PBEsol run on CoPd5 in #189 finished: net magnetization = 0.65 μB/atom
PBEsol run on BaAgBiSeS2 in #6 finished: bulk modulus B = 44 GPa
r2SCAN run on Cu2In in #63, external pressure of 8 GPa finished: theoretical band gap = 0.00 eV
r2SCAN run on BaSrZn2SiAl in #156 finished: density = 4.230 g/cm^3, mean nearest-neighbour distance = 2.817 Å, unit cell dimension a = 4.358 Å, unit-cell edge length c = 9.803 Å, mean Al-site bond distance (CN = 3) = 2.516 Å
PBEsol run on TlCdInI2Br4 in #5 finished: harmonic mean of the directional hole effective masses = 0.763 m_0, GH = 5.60 GPa, E_Hill = 15.17 GPa, maximum zone-centre vibrational frequency of the computational cell = 170.3 cm^-1, enthalpy of mixing ΔH_mix from the P312 end members TlCdInBr6 and TlCdInI6 = -0.185 meV/atom, Poisson's ratio (Voigt–Reuss–Hill average) = 0.354
WC run on MgCdSTe in #156 finished: theoretical band gap = 0.55 eV
EAM (force field) run on WPt4Al3 in #123 (remark: doubtful: it relaxed to a cell whose proportions differ from the given one's by over 8%) finished: GH = 48.09 GPa, E_Hill = 132.6 GPa, C11 = 269.4 GPa, C12 = 130.8 GPa, C13 = 158.2 GPa, C33 = 206.8 GPa
r2SCAN run on CaYAsS in R3m finished: ΔEf = -2.07 eV/atom
r2SCAN run on MgLaNi2P2 in #164 finished: lowest optical phonon frequency at Γ (imaginary shown as negative) = 109.3 cm^-1
r2SCAN run on Mo2VC2 in #166 finished: basal-plane ρe-ph at room temperature = 24.49 uOhm cm, phonon-limited resistivity along the c axis at room temperature = 50.34 uOhm cm, electron-phonon interaction constant lambda = 0.694, electron mean free path λ (300 K) = 3.360 nm
mBEEF run on Ta2Ti2GeSi in #99 finished: D(E) averaged from about 0.2 eV below to about 0.2 eV above EF = 0.510 states/eV per atom
r2SCAN run on Ge4CuSSe4 in #160 (remark: doubtful: it relaxed to a cell whose proportions differ from the given one's by over 8%) finished: atomic volume = 23.0 A^3/atom
HSE06 run on VTaNbC3 in #44 finished: theoretical band gap = 0.00 eV
PET-OMat-S (machine-learned potential) run on Zr3NbSi2C2 in #156 finished: lowest optical phonon frequency at Γ (imaginary shown as negative) = 80.36 cm^-1
HSE06 run on Ca2PdPtH8 in C2/m finished: atomic volume = 10.9 A^3/atom
HSE06 run on KNaLiVSe4 in #82 finished: ΔEf = -1.07 eV/atom